Calculated properties

## hydroxylated (101) face of α-cristobalite SiO2 with 4.9 OH nm⁻² present as single silanols, band of the C-H stretch of CH3 bonded to N (one mode per cell) at the reacting site after the step O-H* + HfCp(NMe2)3 → O-Hf(NMe2)3* + CpH, simulation cell of 1.6 nm²
r²SCAN+rVV10 results
remark: not checked against measurements; the product may have lower forms
out-of-plane IR intensity per cell: 8.9 km/mol